DFT results

Crystal	Case	Theory	Remark	E_rel of the parent crystal (reference: bulk monoclinic P21/c) [meV per cation]
a free-standing (001) film of 2 cation layers cut from tetragonal (P42/nmc) Hf0.5Zr0.5O2	indexed on a 3.6 × 3.6 × 5.2 Å cell, Hf and Zr in alternate planes, with 2 H2O taken up on each face per 26 Å² cell	HSE06 on r²SCAN+rVV10 geometries	not checked against measurements	124.3
freestanding HfO₂ membrane with (101) faces and 5 cation layers, derived from the tetragonal P42/nmc polymorph	4 adsorbed HF per face per 45 Å² surface unit cell, indices based on a 3.6 × 3.6 × 5.2 Å unit cell	r²SCAN+rVV10	not checked against measurements	127.8
a free-standing (100) film of 8 cation layers cut from tetragonal (P42/nmc) ZrO2	indexed on a 3.6 × 3.6 × 5.2 Å cell, bare	PBEsol on r²SCAN+rVV10 geometries	not checked against measurements	78.7